DFT results

the gas-phase dissociative ionization e⁻ + Ni(CO)2(py) → Ni(CO)2⁺ + pyridine + 2 e⁻ (py: pyridine) was studied in PBE0-D3(BJ)//ωB97X-D3(BJ) (remark: not checked against measurements; the double hybrid and the other functionals disagree), where its thermodynamic threshold energy at 0 K equals 8.58 eV.
Within PBE0-D3(BJ)//ωB97X-D3(BJ), the gas-phase dissociative ionization e⁻ + GaCl2(NH2) → GaCl2 + NH2⁺ + 2 e⁻ (remark: not checked against measurements) is found to have a thermodynamic threshold energy at 0 K of 14.64 eV.